Relaxed structures from a DFT study of Pb on B's site in Al7BN8 (Cm)

They can include metastable forms and reference structures, such as a clean host or a free molecule. Learned potentials proposed many of the starting structures, and made any amorphous part.

A periodic cell (Al105B14N120Pb, atomic moments summing to 0.7 μB), relaxed in r2SCAN:
240
Lattice="9.7746 -9.1373 5.2844 -9.7746 -9.1373 -5.2844 4.8652 -9.1373 -10.5552" pbc="T T T"
N -1.663 -20.194 -13.36
N -1.663 -16.357 -13.359
Al -4.972 -16.668 -13.168
Al 0.047 -22.877 -13.127
Al 0.046 -13.673 -13.127
N 0.851 -21.368 -12.266
Pb -2.396 -18.275 -12.336
N 0.536 -18.275 -12.272
N -4.248 -15.227 -12.277
N 0.851 -15.182 -12.267
Al -2.406 -15.07 -12.269
N 2.987 -21.333 -10.666
N 2.987 -15.216 -10.666
N -1.926 -12.176 -10.67
Al -4.921 -15.235 -10.558
Al -0.033 -12.18 -10.552
N 3.116 -24.366 -10.528
Al 0.117 -21.324 -10.525
Al 4.876 -21.328 -10.544
N 3.094 -18.275 -10.532
N -1.774 -15.24 -10.534
Al 0.117 -15.225 -10.525
Al 4.875 -15.221 -10.544
N 3.116 -12.183 -10.528
Al 4.863 -9.137 -10.531
Al 0.063 -18.275 -10.442
N -1.775 -18.275 -10.163
Al 2.437 -10.701 -9.656
N 5.49 -25.904 -9.619
Al 2.474 -22.875 -9.637
N 5.496 -22.824 -9.625
N 0.646 -19.81 -9.603
Al 2.51 -19.785 -9.626
N 5.471 -19.82 -9.627
Al 2.51 -16.764 -9.626
N -4.303 -16.733 -9.63
N 0.646 -16.739 -9.603
N 5.471 -16.729 -9.627
N -4.285 -13.742 -9.645
Al -2.404 -13.729 -9.636
N 0.592 -13.673 -9.629
Al 2.475 -13.674 -9.637
N 5.495 -13.725 -9.625
N 0.572 -10.682 -9.64
N 5.49 -10.646 -9.618
Al -2.418 -16.666 -9.514
Al 4.932 -22.839 -7.853
Al -4.822 -13.702 -7.865
Al 4.932 -13.711 -7.853
Al -4.818 -10.672 -7.864
Al 4.803 -10.744 -7.884
Al 0.066 -10.646 -7.852
N 3.017 -22.956 -7.798
N 7.903 -22.597 -7.78
N 7.905 -19.896 -7.793
Al 0.065 -19.819 -7.834
Al 4.941 -19.782 -7.843
Al 9.822 -19.8 -7.845
N 3.031 -19.67 -7.784
N 3.031 -16.879 -7.784
Al 4.941 -16.768 -7.843
Al 9.822 -16.75 -7.845
Al 0.065 -16.731 -7.834
N 7.906 -16.654 -7.793
N 7.903 -13.953 -7.78
N -1.859 -13.833 -7.796
Al 0.051 -13.723 -7.85
N 3.017 -13.593 -7.798
N -6.734 -10.783 -7.81
N 2.932 -10.847 -7.814
N -1.853 -10.534 -7.798
N 2.932 -7.426 -7.814
N -1.859 -16.577 -7.712
N 0.647 -21.326 -6.973
Al 2.486 -21.317 -6.971
N 5.685 -21.311 -7.009
B 7.332 -21.289 -7.01
N 10.418 -21.306 -6.979
N 0.805 -18.275 -7.005
B 2.446 -18.275 -6.99
N 5.527 -18.275 -6.981
Al 7.364 -18.275 -6.968
N 10.579 -18.275 -6.999
B 7.332 -15.261 -7.01
N -4.08 -15.23 -7.005
B -2.436 -15.234 -6.961
N 0.648 -15.223 -6.973
Al 2.487 -15.233 -6.971
N 5.685 -15.238 -7.009
N 10.419 -15.244 -6.979
Al 7.369 -12.343 -6.985
B -7.31 -12.215 -7.02
N -4.228 -12.189 -7.013
Al -2.39 -12.185 -6.986
N 0.784 -12.195 -7.007
B 2.4 -12.185 -7.01
N 5.527 -12.185 -6.993
N -4.065 -9.137 -7.029
B -2.426 -9.137 -7.01
N 0.672 -9.137 -7.001
Al 2.531 -9.137 -6.977
N 5.104 -9.137 -7.012
N -6.781 -12.233 -5.495
N 2.968 -18.274 -5.397
N 12.732 -18.274 -5.369
N -1.92 -15.219 -5.364
N 7.848 -15.236 -5.385
N 2.952 -12.173 -5.398
N -1.873 -9.137 -5.425
N 2.951 -6.1 -5.398
Al 5.006 -21.32 -5.25
Al 4.869 -18.275 -5.267
Al 9.865 -18.274 -5.252
Al -0.018 -15.229 -5.261
Al 5.006 -15.228 -5.25
Al 9.741 -15.232 -5.268
Al -4.878 -12.186 -5.295
N -1.755 -12.199 -5.26
Al 0.109 -12.199 -5.254
Al 4.854 -12.176 -5.274
Al -4.731 -9.138 -5.267
Al 0.015 -9.137 -5.288
Al 0.108 -6.076 -5.254
N 3.129 -21.322 -5.25
Al 0.12 -18.275 -5.243
N 7.997 -18.275 -5.246
N 3.13 -15.227 -5.249
N 8 -12.172 -5.249
N -6.63 -9.138 -5.239
N 3.001 -9.137 -5.19
Al 4.844 -9.137 -5.178
Al -7.266 -10.724 -4.481
Al -7.266 -7.552 -4.481
Al 2.49 -19.829 -4.363
N 5.49 -19.773 -4.354
Al 7.37 -19.764 -4.354
N 5.49 -16.776 -4.354
Al 7.37 -16.785 -4.354
Al 2.49 -16.72 -4.363
N 10.346 -16.73 -4.355
Al 12.211 -16.71 -4.372
Al -2.404 -13.667 -4.351
N 0.607 -13.734 -4.351
Al 2.485 -13.734 -4.373
N 5.489 -13.669 -4.36
Al 7.37 -13.683 -4.352
N -4.202 -10.687 -4.412
Al -2.343 -10.684 -4.397
N -4.203 -7.589 -4.412
Al -2.344 -7.591 -4.398
N 0.606 -4.54 -4.351
Al 2.484 -4.54 -4.373
N 0.607 -19.822 -4.348
Al -2.396 -16.782 -4.349
N 0.607 -16.727 -4.349
N -4.29 -13.68 -4.35
N 10.366 -13.739 -4.344
N 5.471 -10.678 -4.345
N 0.562 -10.65 -4.344
Al 2.432 -10.646 -4.337
N 0.562 -7.625 -4.344
Al 2.432 -7.628 -4.337
Al 7.356 -10.746 -4.229
Al 0.076 -16.765 -2.569
Al 9.841 -16.766 -2.567
Al 4.956 -16.739 -2.58
Al 0.073 -13.695 -2.577
Al 4.952 -13.709 -2.58
Al 9.824 -13.689 -2.566
Al -4.691 -10.752 -2.638
Al 0.043 -10.671 -2.562
Al 4.932 -10.648 -2.557
Al 0.042 -7.603 -2.563
Al 4.933 -7.624 -2.558
Al -4.692 -7.524 -2.639
Al 0.072 -4.579 -2.577
N -1.844 -16.882 -2.507
N 7.921 -16.877 -2.514
N 3.04 -16.629 -2.526
N 3.035 -13.811 -2.542
N -1.839 -13.586 -2.512
N 7.914 -13.578 -2.511
N -1.876 -10.777 -2.517
N 3.019 -10.533 -2.51
N 3.02 -7.741 -2.51
N -1.877 -7.498 -2.517
N -1.84 -4.689 -2.512
N 3.034 -4.463 -2.542
N 7.915 -10.833 -2.427
N 0.663 -18.275 -1.694
Al 2.508 -18.275 -1.704
Al -2.382 -15.234 -1.7
N 0.82 -15.224 -1.737
B 2.465 -15.197 -1.735
N 5.546 -15.221 -1.729
Al 7.384 -15.227 -1.701
N 10.558 -15.216 -1.723
B 12.174 -15.225 -1.726
B -2.418 -12.221 -1.695
N 0.652 -12.182 -1.71
Al 2.493 -12.181 -1.7
N 5.693 -12.18 -1.72
B 7.338 -12.176 -1.676
Al -2.429 -9.138 -1.698
N 0.807 -9.137 -1.73
B 2.441 -9.137 -1.707
N 5.538 -9.136 -1.706
Al 7.38 -9.137 -1.671
B -2.418 -6.054 -1.696
N 0.652 -6.092 -1.71
Al 2.493 -6.094 -1.701
N 0.819 -3.05 -1.737
Al -2.382 -3.041 -1.7
N 2.994 -15.179 -0.211
N 7.854 -12.192 -0.08
N 2.973 -9.137 -0.115
Al 0.126 -15.221 0.019
Al 4.897 -15.227 -0.011
N 8.018 -15.213 0.024
N 3.129 -12.17 0.025
Al 5.006 -12.18 0.033
Al 9.755 -12.183 0.024
Al 0.116 -9.137 0.025
Al 4.875 -9.137 0.013
N 3.129 -6.105 0.024
Al 5.006 -6.095 0.033
Al 0.126 -3.054 0.019
N 8.017 -9.137 0.052
Al 2.51 -13.663 0.913
N 5.484 -13.732 0.935
Al 7.37 -13.744 0.933
Al 2.49 -10.684 0.92
N 5.496 -10.633 0.932
Al 7.378 -10.629 0.936
Al 2.49 -7.59 0.921
N 5.497 -7.641 0.932
Al 2.51 -4.612 0.912
Al 9.85 -10.647 2.715
N 7.931 -10.53 2.777
B 7.344 -9.137 3.576

A periodic cell (Al42B5N48Pb, charge +1), relaxed in HSE06:
96
Lattice="9.7657 0 0.0055 4.8829 -9.1373 0.0027 -0.0177 0 -10.5579" pbc="T T T"
Al 0 -0.001 -10.556
Al 5.008 -6.081 -10.546
N 12.907 -6.096 -10.541
Al 9.891 -3.059 -10.543
N 8.024 -3.044 -10.544
N 3.118 -0.001 -10.508
Al 5.006 -0.001 -10.548
Al 7.367 -7.565 -9.751
Al 2.485 -1.575 -9.754
N 10.398 -7.585 -9.688
Al 12.254 -7.59 -9.692
N 5.515 -1.554 -9.691
Al 7.371 -1.55 -9.695
N 5.488 -7.632 -9.624
Al 2.487 -4.628 -9.649
N 10.371 -4.596 -9.623
N 5.488 -4.543 -9.625
Al 7.369 -4.511 -9.646
N 10.372 -1.507 -9.622
N 8.068 -7.37 -8.007
N 3.185 -1.77 -8.011
Al 4.813 -7.548 -7.89
Al 9.962 -7.544 -7.903
Al 4.945 -4.597 -7.855
Al 9.828 -4.543 -7.852
Al 5.079 -1.595 -7.906
Al 9.696 -1.592 -7.887
N 12.696 -7.483 -7.81
N 3.034 -4.777 -7.796
N 7.916 -4.363 -7.794
N 7.814 -1.656 -7.813
N 5.54 -6.116 -6.999
B 12.206 -6.086 -6.999
Al 7.375 -5.961 -6.984
N 10.601 -6.05 -6.99
Al 2.492 -3.18 -6.987
N 5.719 -3.089 -6.993
B 7.322 -3.055 -7.001
N 10.423 -3.023 -6.997
N 0.398 -0.001 -7.013
Pb 2.527 -0.002 -7.03
N 5.437 -0.001 -6.99
Al 7.337 -0.002 -6.973
N 12.754 -6.098 -5.403
N 7.872 -3.043 -5.406
Al 4.882 -6.1 -5.275
N 8.003 -6.103 -5.258
N 3.12 -3.037 -5.261
Al 9.765 -3.04 -5.273
Al 9.889 -6.082 -5.247
Al 5.006 -3.058 -5.249
Al 4.983 -0.001 -5.17
N 7.906 -0.001 -5.222
Al 9.755 -0.001 -5.179
N 3.105 -0.001 -4.988
Al 2.501 -4.551 -4.369
N 5.502 -4.606 -4.363
Al 7.383 -4.589 -4.366
N 10.385 -4.534 -4.361
N 5.486 -7.603 -4.348
N 10.398 -7.596 -4.322
Al 12.256 -7.617 -4.332
N 5.516 -1.544 -4.325
Al 7.374 -1.524 -4.334
N 10.37 -1.537 -4.345
Al 7.369 -7.525 -4.244
Al 2.486 -1.615 -4.246
Al 4.959 -7.624 -2.557
Al 9.854 -7.587 -2.552
Al 4.967 -4.566 -2.585
Al 9.85 -4.574 -2.583
Al 4.971 -1.553 -2.554
Al 9.842 -1.515 -2.554
N 12.814 -7.749 -2.502
N 7.934 -7.448 -2.451
N 7.932 -4.692 -2.535
N 3.05 -4.449 -2.538
N 3.051 -1.691 -2.454
N 7.933 -1.391 -2.505
N 5.722 -6.088 -1.736
B 7.361 -6.064 -1.713
N 10.447 -6.072 -1.713
Al 12.283 -6.087 -1.705
B 2.478 -3.075 -1.716
N 5.565 -3.066 -1.716
Al 7.4 -3.053 -1.708
N 10.605 -3.051 -1.734
N 0.682 -0.001 -1.711
Al 2.519 -0.001 -1.694
N 5.717 -0.001 -1.743
B 7.355 -0.001 -1.725
N 7.873 -6.036 -0.165
N 2.99 -3.104 -0.168
N 7.89 -0.001 -0.138
Al 9.774 -6.075 -0.011
Al 4.892 -3.064 -0.014

A periodic cell (Al42B5N48Pb, net moment 1 μB), relaxed in HSE06:
96
Lattice="9.7657 0 0.0055 4.8829 -9.1373 0.0027 -0.0177 0 -10.5579" pbc="T T T"
Al 0.012 -0.002 -10.551
Al 5.006 -0.002 -10.551
Al 5.01 -6.079 -10.545
N 12.909 -6.092 -10.542
Al 9.894 -3.062 -10.542
N 8.026 -3.05 -10.545
N 3.116 -0.002 -10.512
Al 7.378 -7.552 -9.746
N 10.413 -7.591 -9.703
Al 12.26 -7.59 -9.694
Al 2.495 -1.591 -9.749
N 5.531 -1.55 -9.706
Al 7.377 -1.552 -9.698
N 5.49 -7.628 -9.624
Al 2.49 -4.625 -9.642
N 10.371 -4.601 -9.622
N 5.488 -4.541 -9.624
Al 7.372 -4.517 -9.638
N 10.374 -1.513 -9.622
N 8.122 -7.24 -8.075
N 3.241 -1.905 -8.08
Al 4.801 -7.551 -7.885
Al 9.961 -7.537 -7.913
Al 4.936 -4.59 -7.852
Al 5.079 -1.606 -7.916
Al 9.685 -1.59 -7.883
N 12.681 -7.473 -7.817
N 3.029 -4.804 -7.79
Al 9.819 -4.553 -7.849
N 7.911 -4.338 -7.786
N 7.799 -1.668 -7.821
Pb 2.521 -0.004 -7.058
N 5.539 -6.113 -7.003
B 12.203 -6.095 -7.008
Al 7.379 -5.951 -6.996
N 10.607 -6.05 -6.984
Al 2.497 -3.191 -7
N 5.726 -3.093 -6.987
B 7.32 -3.048 -7.009
N 10.423 -3.028 -7.002
N 0.267 -0.001 -7.014
N 5.448 -0.003 -6.996
Al 7.366 -0.003 -6.969
N 12.76 -6.103 -5.396
N 7.878 -3.039 -5.399
Al 4.886 -6.105 -5.278
N 7.998 -6.1 -5.259
Al 9.884 -6.084 -5.25
Al 5.001 -3.058 -5.253
N 3.116 -3.042 -5.262
Al 9.769 -3.037 -5.276
Al 4.975 -0.003 -5.171
N 7.885 -0.002 -5.197
Al 9.74 -0.002 -5.186
N 3.13 -0.002 -4.903
Al 2.5 -4.556 -4.376
N 5.5 -4.606 -4.365
Al 7.382 -4.587 -4.373
N 10.383 -4.535 -4.362
N 5.483 -7.605 -4.346
N 10.399 -7.589 -4.321
Al 12.251 -7.614 -4.326
N 5.517 -1.553 -4.324
Al 7.369 -1.528 -4.328
N 10.367 -1.536 -4.344
Al 7.372 -7.535 -4.245
Al 2.49 -1.607 -4.248
Al 4.96 -7.625 -2.558
Al 9.845 -7.586 -2.557
Al 4.965 -4.566 -2.588
Al 9.847 -4.576 -2.586
Al 4.963 -1.555 -2.56
Al 9.844 -1.516 -2.555
N 12.815 -7.75 -2.495
N 7.931 -4.683 -2.543
N 3.049 -4.459 -2.546
N 7.933 -1.392 -2.498
N 7.927 -7.432 -2.444
N 3.044 -1.709 -2.448
N 5.715 -6.085 -1.738
B 7.362 -6.062 -1.715
N 10.444 -6.074 -1.711
Al 12.28 -6.088 -1.703
B 2.479 -3.08 -1.718
N 5.561 -3.068 -1.714
Al 7.397 -3.054 -1.706
N 10.598 -3.055 -1.736
N 0.685 -0.002 -1.711
Al 2.523 -0.002 -1.702
N 5.714 -0.002 -1.749
B 7.357 -0.002 -1.723
N 7.867 -6.027 -0.186
N 2.984 -3.116 -0.19
N 7.902 -0.002 -0.139
Al 9.767 -6.082 -0.005
Al 4.885 -3.06 -0.008

A periodic cell (Al42B5N48Pb, charge -1), relaxed in HSE06:
96
Lattice="9.7657 0 0.0055 4.8829 -9.1373 0.0027 -0.0177 0 -10.5579" pbc="T T T"
Al 5.024 -6.076 -10.538
Al 9.748 -6.084 -10.545
N 12.921 -6.083 -10.536
Al 4.866 -3.054 -10.549
N 8.038 -3.055 -10.539
Al 9.906 -3.061 -10.535
Al 0.034 0 -10.539
N 3.125 0.001 -10.505
Al 5.016 0 -10.549
N 10.439 -7.595 -9.715
Al 12.275 -7.585 -9.692
Al 7.399 -7.532 -9.733
Al 2.517 -1.603 -9.735
Al 7.391 -1.552 -9.695
N 5.554 -1.542 -9.717
N 5.504 -7.622 -9.615
Al 2.503 -4.614 -9.626
N 10.381 -4.599 -9.614
N 5.499 -4.538 -9.617
Al 7.386 -4.524 -9.622
N 10.387 -1.514 -9.613
N 8.198 -7.094 -8.147
N 3.312 -2.033 -8.143
Al 4.796 -7.55 -7.874
Al 9.977 -7.521 -7.918
Al 5.093 -1.615 -7.92
Al 9.679 -1.586 -7.872
N 12.673 -7.453 -7.821
N 3.032 -4.826 -7.775
Al 4.933 -4.575 -7.845
Al 9.815 -4.564 -7.842
N 7.913 -4.308 -7.768
N 7.789 -1.681 -7.825
Pb 7.406 -9.135 -7.093
N 5.007 -9.136 -7.004
N 5.548 -6.107 -7.002
B 12.207 -6.096 -7.012
N 10.623 -6.044 -6.967
Al 7.394 -5.939 -7.008
Al 2.511 -3.197 -7.011
N 5.74 -3.094 -6.972
B 7.325 -3.039 -7.015
N 10.432 -3.029 -7
N 5.466 0.001 -6.999
Al 7.431 0.001 -6.962
N 12.776 -6.106 -5.379
N 7.893 -3.03 -5.381
Al 4.898 -6.106 -5.276
N 8.001 -6.097 -5.259
Al 5.004 -3.055 -5.251
N 3.119 -3.041 -5.261
Al 9.781 -3.031 -5.273
Al 9.886 -6.082 -5.247
Al 4.98 0 -5.17
N 7.865 0 -5.159
Al 9.726 0 -5.188
N 3.156 0 -4.852
Al 2.507 -4.555 -4.377
N 5.508 -4.604 -4.36
Al 7.39 -4.581 -4.375
N 10.391 -4.532 -4.357
N 5.489 -7.606 -4.342
N 10.404 -7.579 -4.313
Al 12.252 -7.607 -4.31
N 5.522 -1.558 -4.316
Al 7.369 -1.53 -4.312
N 10.373 -1.53 -4.339
Al 7.384 -7.545 -4.246
Al 2.501 -1.593 -4.248
Al 4.968 -7.623 -2.555
Al 9.845 -7.582 -2.553
Al 4.968 -4.563 -2.585
Al 9.851 -4.574 -2.582
Al 4.962 -1.555 -2.557
Al 9.852 -1.514 -2.552
N 12.822 -7.746 -2.48
N 7.935 -4.675 -2.546
N 3.053 -4.462 -2.548
N 7.941 -1.39 -2.482
N 7.928 -7.419 -2.439
N 3.045 -1.717 -2.441
N 5.578 -9.136 -1.704
N 5.715 -6.081 -1.738
B 7.371 -6.057 -1.716
N 10.447 -6.07 -1.701
Al 12.284 -6.083 -1.693
B 2.488 -3.08 -1.717
N 5.564 -3.066 -1.705
Al 7.402 -3.054 -1.696
N 10.599 -3.055 -1.734
Al 2.534 0.001 -1.7
N 5.719 0.001 -1.748
B 7.37 0 -1.715
N 7.867 -6.016 -0.207
N 2.985 -3.121 -0.208
N 7.924 0 -0.133

A periodic cell (Al42B5N48Pb, charge +1), relaxed in DD-RSH-CAM:
96
Lattice="9.7657 0 0.0055 4.8829 -9.1373 0.0027 -0.0177 0 -10.5579" pbc="T T T"
Al 0.001 -0.001 -10.556
Al 5.005 -6.081 -10.545
N 12.904 -6.096 -10.541
Al 9.888 -3.058 -10.543
N 8.021 -3.043 -10.544
N 3.117 -0.001 -10.507
Al 5.006 -0.001 -10.546
Al 7.367 -7.564 -9.75
Al 2.485 -1.576 -9.753
N 10.397 -7.585 -9.687
Al 12.252 -7.589 -9.692
Al 2.485 -4.628 -9.651
N 5.515 -1.554 -9.69
Al 7.37 -1.55 -9.695
N 5.488 -7.631 -9.625
N 10.37 -4.595 -9.624
N 5.487 -4.544 -9.627
Al 7.368 -4.511 -9.648
N 10.371 -1.508 -9.622
N 8.067 -7.372 -8.006
N 3.184 -1.769 -8.01
Al 4.814 -7.549 -7.889
Al 9.96 -7.544 -7.904
Al 4.946 -4.598 -7.856
Al 9.829 -4.542 -7.853
Al 5.077 -1.596 -7.907
Al 9.698 -1.591 -7.886
N 12.698 -7.485 -7.811
N 3.034 -4.774 -7.797
N 7.916 -4.366 -7.795
N 7.817 -1.654 -7.814
N 5.54 -6.116 -6.999
N 10.6 -6.051 -6.991
B 12.206 -6.085 -6.999
Al 7.375 -5.962 -6.985
Al 2.492 -3.178 -6.988
N 5.718 -3.089 -6.994
B 7.322 -3.056 -7.001
N 10.424 -3.023 -6.997
N 0.4 -0.001 -7.013
Pb 2.527 -0.002 -7.028
N 5.437 -0.001 -6.99
Al 7.336 -0.001 -6.972
N 12.757 -6.097 -5.401
N 7.874 -3.044 -5.404
Al 4.883 -6.1 -5.275
N 8.003 -6.103 -5.258
N 3.12 -3.037 -5.261
Al 9.766 -3.04 -5.273
Al 9.89 -6.082 -5.246
Al 5.007 -3.058 -5.249
Al 4.983 -0.001 -5.168
N 7.907 -0.001 -5.222
Al 9.755 -0.001 -5.181
N 3.107 -0.001 -4.988
N 5.502 -4.605 -4.363
Al 7.382 -4.59 -4.367
Al 2.5 -4.55 -4.369
N 10.385 -4.535 -4.361
N 5.487 -7.603 -4.349
N 10.398 -7.596 -4.323
Al 12.255 -7.618 -4.333
N 5.516 -1.543 -4.325
Al 7.372 -1.522 -4.336
N 10.371 -1.536 -4.346
Al 7.37 -7.526 -4.244
Al 2.487 -1.614 -4.247
Al 4.96 -7.625 -2.558
Al 9.855 -7.586 -2.552
Al 4.968 -4.565 -2.586
Al 9.851 -4.574 -2.583
Al 4.972 -1.553 -2.555
Al 9.843 -1.514 -2.555
N 12.815 -7.746 -2.504
N 7.934 -7.451 -2.453
N 7.933 -4.69 -2.535
N 3.051 -4.45 -2.538
N 3.051 -1.688 -2.456
N 7.933 -1.394 -2.507
N 5.72 -6.088 -1.735
B 7.36 -6.066 -1.711
N 10.447 -6.073 -1.713
Al 12.281 -6.086 -1.704
B 2.478 -3.074 -1.714
N 5.565 -3.066 -1.716
Al 7.399 -3.053 -1.707
N 10.603 -3.05 -1.732
N 0.682 -0.001 -1.711
Al 2.516 -0.001 -1.692
N 5.715 -0.001 -1.742
B 7.354 -0.001 -1.724
N 7.875 -6.038 -0.163
N 2.992 -3.103 -0.166
N 7.892 -0.001 -0.135
Al 9.776 -6.076 -0.012
Al 4.893 -3.064 -0.015

A periodic cell (Al42B5N48Pb, net moment 1 μB), relaxed in DD-RSH-CAM:
96
Lattice="9.7657 0 0.0055 4.8829 -9.1373 0.0027 -0.0177 0 -10.5579" pbc="T T T"
Al 0.012 -0.002 -10.55
Al 5.007 -6.08 -10.544
N 12.906 -6.093 -10.542
Al 9.891 -3.062 -10.542
N 8.023 -3.049 -10.545
N 3.116 -0.002 -10.51
Al 5.006 -0.003 -10.55
Al 7.378 -7.551 -9.744
N 10.413 -7.591 -9.702
Al 12.258 -7.589 -9.694
Al 2.496 -1.592 -9.748
N 5.53 -1.551 -9.705
Al 7.375 -1.553 -9.698
N 5.49 -7.627 -9.624
Al 2.488 -4.625 -9.644
N 10.37 -4.599 -9.623
N 5.487 -4.542 -9.625
Al 7.37 -4.516 -9.641
N 10.373 -1.514 -9.622
N 8.122 -7.239 -8.074
N 3.241 -1.905 -8.079
Al 4.801 -7.552 -7.884
Al 9.96 -7.536 -7.913
Al 4.938 -4.592 -7.853
Al 9.821 -4.551 -7.851
Al 5.078 -1.608 -7.916
Al 9.685 -1.589 -7.881
N 12.683 -7.474 -7.818
N 3.029 -4.801 -7.792
N 7.911 -4.341 -7.788
N 7.801 -1.667 -7.821
Pb 2.52 -0.004 -7.058
N 5.54 -6.113 -7.003
N 10.606 -6.05 -6.985
B 12.202 -6.093 -7.009
Al 7.38 -5.951 -6.997
Al 2.498 -3.191 -7
N 5.725 -3.093 -6.988
B 7.32 -3.05 -7.011
N 10.424 -3.029 -7.002
N 0.265 -0.001 -7.013
N 5.448 -0.003 -6.997
Al 7.365 -0.002 -6.969
N 12.762 -6.102 -5.394
N 7.88 -3.039 -5.396
Al 4.887 -6.105 -5.278
N 7.999 -6.1 -5.259
Al 5.003 -3.058 -5.253
N 3.116 -3.042 -5.262
Al 9.77 -3.037 -5.276
Al 9.885 -6.084 -5.25
Al 4.974 -0.003 -5.17
N 7.885 -0.002 -5.197
Al 9.738 -0.002 -5.187
N 3.131 -0.002 -4.905
Al 2.499 -4.554 -4.375
N 5.501 -4.606 -4.365
Al 7.382 -4.588 -4.373
N 10.384 -4.536 -4.362
N 5.483 -7.606 -4.347
N 10.399 -7.59 -4.322
Al 12.25 -7.615 -4.327
N 5.517 -1.552 -4.324
Al 7.367 -1.526 -4.33
N 10.367 -1.535 -4.344
Al 7.373 -7.537 -4.245
Al 2.491 -1.605 -4.248
Al 4.961 -7.626 -2.559
Al 9.847 -7.586 -2.557
Al 4.966 -4.566 -2.589
Al 9.849 -4.576 -2.586
Al 4.964 -1.556 -2.56
Al 9.845 -1.516 -2.556
N 12.815 -7.747 -2.497
N 7.932 -4.681 -2.543
N 3.05 -4.46 -2.546
N 7.934 -1.395 -2.5
N 7.927 -7.435 -2.446
N 3.044 -1.706 -2.45
N 5.713 -6.086 -1.737
B 7.362 -6.064 -1.713
N 10.444 -6.074 -1.712
Al 12.279 -6.088 -1.703
B 2.479 -3.078 -1.716
N 5.561 -3.068 -1.715
Al 7.396 -3.054 -1.705
N 10.596 -3.055 -1.734
N 0.684 -0.002 -1.711
Al 2.521 -0.002 -1.698
N 5.712 -0.002 -1.747
B 7.357 -0.002 -1.723
N 7.869 -6.029 -0.183
N 2.986 -3.114 -0.188
N 7.903 -0.002 -0.136
Al 9.769 -6.082 -0.007
Al 4.886 -3.061 -0.01

A periodic cell (Al42B5N48Pb, charge -1), relaxed in DD-RSH-CAM with forces of up to 0.11 eV/Å left:
96
Lattice="9.7657 0 0.0055 4.8829 -9.1373 0.0027 -0.0177 0 -10.5579" pbc="T T T"
Al 4.868 -3.054 -10.551
Al 5.021 -6.077 -10.538
Al 9.75 -6.084 -10.547
N 12.919 -6.084 -10.537
N 8.035 -3.054 -10.539
Al 9.903 -3.06 -10.535
Al 0.034 0 -10.538
N 3.125 0.001 -10.503
Al 5.017 0 -10.547
N 10.438 -7.595 -9.714
Al 12.272 -7.584 -9.692
Al 7.4 -7.531 -9.731
Al 2.518 -1.605 -9.732
Al 7.388 -1.553 -9.696
N 5.553 -1.543 -9.716
N 5.503 -7.622 -9.615
Al 2.501 -4.615 -9.629
N 10.38 -4.597 -9.616
N 5.498 -4.54 -9.619
Al 7.384 -4.523 -9.626
N 10.386 -1.515 -9.612
N 8.199 -7.094 -8.145
N 3.312 -2.033 -8.141
Al 4.794 -7.551 -7.872
Al 9.975 -7.518 -7.919
Al 5.092 -1.618 -7.921
Al 9.677 -1.585 -7.87
N 12.674 -7.453 -7.822
N 3.032 -4.824 -7.777
Al 4.934 -4.577 -7.847
Al 9.816 -4.562 -7.843
N 7.913 -4.311 -7.77
N 7.789 -1.681 -7.826
Pb 7.406 -9.135 -7.091
N 5 -9.136 -7.003
N 5.549 -6.108 -7.002
B 12.206 -6.094 -7.014
N 10.623 -6.044 -6.968
Al 7.396 -5.939 -7.01
Al 2.513 -3.197 -7.013
N 5.739 -3.095 -6.973
B 7.324 -3.042 -7.017
N 10.432 -3.028 -7.001
N 5.464 0 -7
Al 7.431 0.001 -6.962
N 12.778 -6.105 -5.376
N 7.895 -3.03 -5.378
Al 4.899 -6.106 -5.276
N 8.002 -6.097 -5.259
Al 5.006 -3.056 -5.251
N 3.12 -3.04 -5.262
Al 9.782 -3.03 -5.273
Al 9.888 -6.081 -5.247
Al 4.98 0 -5.168
N 7.864 0 -5.158
Al 9.722 0 -5.189
N 3.159 0 -4.854
Al 2.508 -4.553 -4.377
N 5.509 -4.604 -4.36
Al 7.39 -4.583 -4.374
N 10.392 -4.533 -4.357
N 5.49 -7.608 -4.342
N 10.405 -7.579 -4.313
Al 12.25 -7.608 -4.312
N 5.522 -1.558 -4.316
Al 7.368 -1.529 -4.314
N 10.374 -1.529 -4.339
Al 7.385 -7.547 -4.246
Al 2.503 -1.591 -4.248
Al 4.969 -7.624 -2.556
Al 9.847 -7.581 -2.553
Al 4.97 -4.563 -2.585
Al 9.853 -4.574 -2.582
Al 4.964 -1.556 -2.557
Al 9.853 -1.513 -2.553
N 12.823 -7.744 -2.482
N 7.937 -4.673 -2.546
N 3.055 -4.463 -2.548
N 7.941 -1.392 -2.484
N 7.928 -7.422 -2.44
N 3.046 -1.714 -2.443
N 5.714 -6.082 -1.736
B 7.372 -6.06 -1.713
N 10.448 -6.07 -1.703
Al 12.284 -6.083 -1.693
B 2.489 -3.077 -1.714
N 5.565 -3.067 -1.706
Al 7.402 -3.054 -1.696
N 10.597 -3.054 -1.732
N 0.695 0.001 -1.706
Al 2.532 0.001 -1.695
N 5.718 0 -1.747
B 7.37 0 -1.714
N 7.869 -6.017 -0.205
N 2.987 -3.119 -0.206
N 7.925 0 -0.129
